Nb2GaAl (space group P21/m) by DFT (r2SCAN) -> average net Bader charge per Nb atom 0.57 e, average net Bader charge per Ga atom -1.55 e, average net Bader charge per Al atom 0.41 e
ordered Mg$_{0.5}$Hg$_{0.5}$Cl$_2$ (space group C2/m) by r2SCAN+rVV10 -> electron effective mass at 15° from the c axis 0.40 m_e, effective electron mass in the b direction 0.42 m_e, electron effective mass at 15° from the normal to the bc plane 0.73 m_e